Calculated properties

Within optB88-vdW//rev-vdW-DF2, the reaction Ir(cyclo[CCH2CH2CHCHCH2CH2CH])(MeCp)* → Ir(MeCp)* + cyclo[CCH2CH2CHCHCH2CH2CH]* on Ir(111) precovered with 3.7 N per nm² (simulation cell of 1.61 nm² in the surface plane) (remark: the same calculation in rev-vdW-DF2 missed its lab check on clean surfaces' barriers; an adsorbate's ring lies on the surface, and has nearly left its metal; DFT didn't follow the whole path) is found to have an activation barrier from the adsorbed reactant of 1.86 eV.